First-principles data

Formula & Symmetry & Functional & Result \\
\hline
tetragonal Sr$_3$CrOsO$_7$ & No. 107 & DFT-r2SCAN & ΔE$_f$ -2.49 eV per atom \\
CaFeSiO4 & Imma & r2SCAN+U & calculated smallest direct band-gap energy E$_g$,dir 3.51 eV \\
orthorhombic Fe$_4$Co$_5$Ge$_3$ & No. 47 & DFT-r2SCAN & magnetic moment per atom 1.44 Bohr magnetons per atom \\
monoclinic Pb(OH)$_2$·H$_2$O & No. 4 & r2SCAN+rVV10 & density 5.31 g/cm3; energy of cohesion 3.73 eV per atom \\